DFT results

With rev-vdW-DF2, we obtain for a 3-atom Sn cluster on monolayer h-BN (lowest form found, unreacted with the surface) (remark: the same calculation in r2SCAN+rVV10 missed its lab check; the program warned about an electronic state) a binding energy per atom against free atoms (positive if bound) of 2.04 eV.
With one-shot HSE06 on r²SCAN+rVV10 orbitals and geometries, we obtain for an unsupported 10-cation-layer (101) slab cleaved from ferroelectric o-HfO₂ (Pca21) (polar axis c, bare) (remark: not checked against measurements; it may have no barrier to the lower form; only metastable; the k-mesh can miss a band edge) an electron affinity (from the bulk band edge, polarization's positive face) of -0.35 eV.
With HSE06, we obtain for titanium at the lanthanum position (Ti_La) in hexagonal lanthanum oxide (P-3m1, #164) (net spin 1 μB at charge 0 and 0 μB at charge -1, in a metastable form at charge -1) (remark: a lower electronic state was found; such values missed their lab check) a relaxation energy (charge 0, from the geometry of charge -1) of 1.09 eV, a Huang Rhys factor (charge 0, from the geometry of charge -1) of 32, an effective phonon energy (charge 0, along the 0/-1 configuration coordinate) of 29 meV and an effective phonon energy (charge -1, along the 0/-1 configuration coordinate) of 26 meV.
Calculations on the reaction O-Si(SiCl3)Cl2* + H2 → O-SiH(SiCl3)Cl* + HCl (co-reactant's ligand exchange; following O-H* + Si2Cl6 → O-Si(SiCl3)Cl2* + HCl; the grafted Si is bonded to one O of the surface; SiCl3 = trichlorosilyl) on α-cristobalite SiO₂(101) with a single-silanol surface concentration of 4.9 × 10¹⁴ cm⁻² (1.63 nm² cell) with transition-state theory on r²SCAN+rVV10 (remark: this method missed its lab check on barriers) yield a log10 of the rate of crossing the barrier in s⁻¹ (from the gas at 1 Torr, per free site, 100 °C) of -22.5, a log10 of the rate of crossing the barrier in s⁻¹ (from the gas at 1 Torr, per free site, 200 °C) of -16.9, a log10 of the rate of crossing the barrier in s⁻¹ (from the gas at 1 Torr, per free site, 300 °C) of -13.2 and a log10 of the rate of crossing the barrier in s⁻¹ (from the gas at 1 Torr, per free site, 400 °C) of -10.7.
With r²SCAN on r²SCAN+rVV10 geometries, we obtain for a C atom (in C2H5Zn; bonded to 2 H, C and Zn) of the adsorbed product of the step O-H* + ZnEt2 → O-ZnEt* + C2H6 on hydroxylated m-ZrO₂(-111) with 2.3 terminal OH, 2.3 bridging OH and 2.3 H₂O per nm² (coverage 0.75 per nm²) (remark: the product may have lower forms) a Bader charge of C (ground state) of -0.27 e, a Bader charge of C (with the core hole, counting its charge) of -1.12 e and an adsorbate's gain of Bader electrons with the core hole (which overstates the charge transfer) of 0.19.
Calculations on a single Nb adatom at a close-packed step of Pt(100) with transition-state theory on PBEsol with r²SCAN+rVV10's prefactor (remark: the same calculation in r2SCAN+rVV10 missed its lab check on barriers; the adatom is metastable, as it's lower once it enters or rearranges the surface; the prefactor is assumed, and may be tenfold off) yield a rate per path of descending the step by exchange (25 °C) of 1e+08 s⁻¹, a rate per path of descending the step by exchange (100 °C) of 8.4e+08 s⁻¹, a rate per path of descending the step by exchange (250 °C) of 9.1e+09 s⁻¹ and a rate per path of descending the step by exchange (400 °C) of 3.4e+10 s⁻¹.
Calculations on a gallium–gallium defect pair (Ga_Al–Ga_Al) in α-alumina (R-3c, #167) (charge +1, spin 1/2, about C1 symmetry, nucleus: Ga with 6 O at 1.87 to 2.15 Å, part of the defect, 2.15 Å from the atom with the most spin) with PBEsol on HSE06 geometries (remark: the isotropic part lacks core polarization) yield an isotropic ⁶⁹Ga hyperfine coupling a of -18.8 MHz and an axial ⁶⁹Ga hyperfine coupling b (A∥ = a + 2b) of 0.40 MHz.
Calculations on the oxidative reaction of H₂O₂ with the Si–H bond of the silicon model cluster Si(SiH₃)₂(OH)–H in aqueous medium (3 further explicit waters, etchant at 1 mol/L, multistep oxidation) with ωB97M-V/SMD//B3LYP-D4 (remark: this method missed its lab check) yield a log10 of the Eyring rate per bond in s⁻¹ (25 °C, 1 mol/L of etchant) of -9.4 and a log10 of the second-order Eyring rate constant per bond in L mol⁻¹ s⁻¹ (25 °C, dilute limit) of -9.4.
With r²SCAN on HSE06 geometries, we obtain for C on O's site next to Ga on In's site in bixbyite In2O3 (Ia-3) (charge +3, spin 1/2, on the In site with 6 O at a mean 2.19 Å, about C1 symmetry, nucleus: O with 4 In at 2.13 to 2.34 Å, 2.13 Å from the atom with the most spin) (remark: probably depends on the cell's size; in a test radical the isotropic part was over 25% off the all-electron value) an isotropic ¹⁷O hyperfine coupling a of -63.4 MHz and an axial ¹⁷O hyperfine coupling b (A∥ = a + 2b) of -3.09 MHz.
With HSE06, we obtain for a complex of chlorine at the carbon position and vanadium at the silicon position in 4H-silicon carbide (on the hexagonal site of C and the hexagonal site of Si, net spin 2 μB at charge 0 and 3 μB at charge -1, in a metastable form at charge 0) (remark: the spin is unsure; depends on the cell's size; such energies were too low in their lab check) a vertical photoionization energy (electron release from charge -1) of 0.83 eV, a vertical emission energy if radiative (hole capture at charge -1) of 2.31 eV and a vertical photoionization energy (hole release from charge 0) of 3.11 eV.
Calculations on a gain peak (mostly the symmetric C-H stretch of CH3 bonded to Ru) in the infrared difference spectrum (after less before, reacting groups only, field normal to the surface, 20 cm-1 line width) of the step InMe3 → InMe2* + Me* on Ru(0001), with a quarter layer of O in hcp hollows (2×2) (1.0 nm² cell) with r²SCAN+rVV10 (remark: such values missed their lab check in r2SCAN+rVV10; the product may have lower forms) yield a harmonic wavenumber of 2935 cm-1.
With r²SCAN with a full core hole, we obtain for an O atom (of a hydroxyl; neighbours Ga at 1.95 Å (which has 4 O), In at 2.20 Å (5 O), In at 2.35 Å (6 O); H at 0.990 Å; 0.99 Å from the defect) at interstitial H (charge +1; as a hydroxyl; nearest metals Ga at 2.4 Å, In at 2.5 Å, In at 2.8 Å, In at 2.9 Å and In at 3.0 Å) in amorphous InGaZnO_x (In/Ga/Zn molar ratio 3/2/1) (1 eV broadening, energy scale calibrated to ZnO's measured peak) (remark: not checked against measurements; a learned potential made the glass) a peak cross-section of the O K-edge absorption (the only peak) of 1.40 Mb.
Calculations on a Ga atom (with a share of the trapped electrons; neighbours O at 1.88, 1.88 and 1.93 Å; nearest metal Ga at 2.47 Å; 1.5 Å from the defect) at an O vacancy with one H 2.8 Å away (charge -1; as H on metal; the missing O was bonded to 3 Ga; the metals nearest to the vacant site are Ga at 1.5 Å, Ga at 1.7 Å, Ga at 2.2 Å, Ga at 3.2 Å and Ga at 3.3 Å) in indium gallium oxide (amorphous, 1 In per 5 Ga) with LAK ΔSCF on r²SCAN geometries (remark: not checked against measurements; a learned potential made the glass; metals trap two of the electrons, and in HSE06 such forms are almost never as stable as charge +1; without the cell's charged background, about 0.2 eV higher per unit of positive charge) yield a core-level Ga 2p binding-energy shift (relative to its element's mean in the defect-free film) of -0.54 eV.
With PBEsol, we obtain for Si self-diffusion in bulk diamond-cubic Si (charge 0) (remark: not checked against measurements) a formation energy of the Si self-interstitial of 3.26 eV.
Calculations on C-doped tetragonal (P42/nmc) ZrO₂ with C on 3.12% of anion sites and charge-compensating O vacancies on 3.12% of O sites (stress-free, Zr32C2O60 cell) with HSE06 (remark: not checked against measurements) yield a computed band gap (counting any defect levels) of 3.8 eV.
Calculations on a calcium–fluorine defect pair (Ca_Ga–Fᵢ) in α-gallium nitride (charge -1, C1 symmetry, local vibrational mode: the highest of 9, mostly of atoms other than the defect's F) with PBEsol at r²SCAN's lattice yield a harmonic wavenumber of 792 cm-1.